[DFT-r2SCAN] initially bare Al(110), then modified (added Cl: 4.4 per nm²), recoil ejection of Al from the surface, kick along the outward normal to the Al atom, which has 7 Al-Al and 2 Al-Cl bonds to the surface and lies 2.12 Å below the highest atom, 0.90 nm² cell at 0 K (remark: this method missed its lab check on differences between elements' cohesive energies): single-point removal energy of neutral Al with no geometry optimization = 4.14 eV